Calculated properties

[r²SCAN with semicore states] amorphous InGaZnO4, Ga atom (bonded to 4 O at 1.82 to 1.89 Å), defect-free, quenched sample 7 (remark: such values missed their lab check; a learned potential made the glass; the sign means little, as η is near 1): ⁷¹Ga C_Q = 10.3 MHz